Computed values

[GGA-PBEsol] hexagonal Ga1 Ge1 N2 Ti4 in P-6m2, #187: D(E) averaged from about 0.2 eV below to about 0.2 eV above EF = 0.462 states/eV per atom, G_VRH = 105.8 GPa, VRH Young's modulus = 264.9 GPa, elastic modulus C11 = 294.3 GPa, elastic modulus C12 = 111.4 GPa, elastic modulus C13 = 120.4 GPa
[OFR2] orthorhombic ordered Ti0.75Hf0.25 in Amm2, #38: D(E) averaged from about 0.2 eV below to about 0.2 eV above EF = 0.962 states/eV per atom, Fermi-surface average of vF = 2.737 10⁵ m/s
[PBEsol+U] tetragonal Ag1 Al1 Ga2 Gd1 in I-4m2, #119: D(E) averaged from about 0.2 eV below to about 0.2 eV above EF = 0.217 states/eV per atom, spin polarization P close to the Fermi level = 0.97 %, maximum spin magnetic moment on a single atom = 6.929 Bohr magnetons
[r²SCAN] MgAgO2 in Cmmm: D(E) averaged from about 0.2 eV below to about 0.2 eV above EF = 0.250 states/eV per atom
[WC] MnAu2Ga in Fm-3m: D(E) averaged from about 0.2 eV below to about 0.2 eV above EF = 0.428 states/eV per atom, Fermi-surface average of vF = 7.654 10⁵ m/s, spin polarization P close to the Fermi level = -22.04 %, maximum spin magnetic moment on a single atom = 3.794 Bohr magnetons
[optB86b-vdW] MnCo3Ga4 in P4/mmm, +3% uniaxial strain along [001]: D(E) averaged from about 0.2 eV below to about 0.2 eV above EF = 0.431 states/eV per atom, spin polarization P close to the Fermi level = -11.26 %, maximum spin magnetic moment on a single atom = 2.440 Bohr magnetons, E_strain = 2.364 meV/atom, uniaxial normal stress (compression negative) = 2.277 GPa
[MVS] cubic N1 Ti4 in Pm-3m, #221: D(E) averaged from about 0.2 eV below to about 0.2 eV above EF = 0.949 states/eV per atom
[HSE] ZrHfS3Te in P3m1: D(E) averaged from about 0.2 eV below to about 0.2 eV above EF = 0.152 states/eV per atom
[LDA (VWN)] monoclinic Co1 Ir2 Ni1 in C2/m, #12, uniaxial strain ∥ [100]: +1.5%: D(E) averaged from about 0.2 eV below to about 0.2 eV above EF = 1.475 states/eV per atom, Fermi-surface average of vF = 3.112 10⁵ m/s, spin polarization P close to the Fermi level = -10.61 %, maximum spin magnetic moment on a single atom = 1.541 Bohr magnetons
[TPSS] tetragonal Mg3 Pd4 Ta1 in P4/mmm, #123: D(E) averaged from about 0.2 eV below to about 0.2 eV above EF = 0.438 states/eV per atom
[PBEsol+SOC] tetragonal Cd2 Ru1 Ti3 in P4/mmm, #123: D(E) averaged from about 0.2 eV below to about 0.2 eV above EF = 0.916 states/eV per atom, maximum spin magnetic moment on a single atom = 0.592 Bohr magnetons, largest magnitude of the atomic orbital moment μL = 0.014 Bohr magnetons
[GGA-PBEsol] monoclinic Mn1 Ni1 P4 in P2/m, #10: D(E) averaged from about 0.2 eV below to about 0.2 eV above EF = 0.167 states/eV per atom, G_VRH = 133.5 GPa, VRH Young's modulus = 320.9 GPa, Poisson's ratio (Voigt–Reuss–Hill average) = 0.202, longitudinal wave velocity of the polycrystalline aggregate = 8.335 km/s, polycrystalline transverse sound velocity = 5.095 km/s
[r²SCAN] tetragonal Hf2 Pd1 in I4/mmm, #139: D(E) averaged from about 0.2 eV below to about 0.2 eV above EF = 0.601 states/eV per atom, Fermi-surface average of vF = 4.898 10⁵ m/s
[r²SCAN] CrGe in P213, +1.5% biaxial strain in the (001) plane, other dimensions held: D(E) averaged from about 0.2 eV below to about 0.2 eV above EF = 0.478 states/eV per atom, spin polarization P close to the Fermi level = -62.68 %, maximum spin magnetic moment on a single atom = 2.101 Bohr magnetons, E_strain = 5.943 meV/atom, average in-plane stress (tensile positive) = 4.644 GPa
[HSE] orthorhombic Ir1 Si1 Y2 in Amm2, #38, +2% [001] uniaxial strain, lateral dimensions fixed: D(E) averaged from about 0.2 eV below to about 0.2 eV above EF = 0.476 states/eV per atom, Fermi-surface average of vF = 3.817 10⁵ m/s, E_strain = 3.507 meV/atom, uniaxial normal stress (compression negative) = 2.475 GPa
[LDA (VWN)] cubic Au1 Sn1 in Pm-3m, #221: D(E) averaged from about 0.2 eV below to about 0.2 eV above EF = 0.430 states/eV per atom, Fermi-surface average of vF = 12.13 10⁵ m/s
[optPBE-vdW] orthorhombic Mo1 N1 Zr2 in Immm, #71: D(E) averaged from about 0.2 eV below to about 0.2 eV above EF = 0.740 states/eV per atom, Fermi-surface average of vF = 2.990 10⁵ m/s
[revTPSS] tetragonal Ba1 Ge2 Ir1 Ru1 in I-4m2, #119: D(E) averaged from about 0.2 eV below to about 0.2 eV above EF = 0.381 states/eV per atom
[r²SCAN] cubic Ga1 Ir1 Li2 in F-43m, #216: D(E) averaged from about 0.2 eV below to about 0.2 eV above EF = 0.274 states/eV per atom, Fermi-surface average of vF = 8.724 10⁵ m/s, direction-averaged Drude plasma frequency = 6.677 eV, product of resistivity and electron mean free path, averaged over directions = 10.24 10⁻¹⁶ Ω m²
[r²SCAN] YScAs2 in R-3m, on the lattice of YScSb2: D(E) averaged from about 0.2 eV below to about 0.2 eV above EF = 0.064 states/eV per atom
[MS-B86bl] Ti7In in Fm-3m (remark: doubtful: the average over energy may be far from the value at the Fermi level itself, and can even change the other way): D(E) averaged from about 0.2 eV below to about 0.2 eV above EF = 1.419 states/eV per atom
[HSE] PtAg3 in C2/m: D(E) averaged from about 0.2 eV below to about 0.2 eV above EF = 0.274 states/eV per atom, Fermi-surface average of vF = 10.45 10⁵ m/s
[GGA-PBEsol] rhombohedral ordered Si0.5Sn0.5 in R-3m, #166, uniaxial strain ∥ [0001]: -1%: D(E) averaged from about 0.2 eV below to about 0.2 eV above EF = 0.258 states/eV per atom, E_strain = 0.843 meV/atom, uniaxial normal stress (compression negative) = -1.016 GPa
[rev-vdW-DF2] Heusler Co2MnGa: D(E) averaged from about 0.2 eV below to about 0.2 eV above EF = 0.575 states/eV per atom, Fermi-surface average of vF = 1.935 10⁵ m/s, spin polarization P close to the Fermi level = 75.12 %, maximum spin magnetic moment on a single atom = 2.668 Bohr magnetons [measured: ordered moment = 3 μB (L21, for Mn)]